compound, symmetry, theory, remark, energy of mixing from RbCl2 and RbI2 in the I4/mmm structure [meV/atom]
orthorhombic ordered RbI1.75Cl0.25, "Amm2, No. 38", r2SCAN+rVV10, doubtful: the cell and its end members may not have kept one structure, 19.78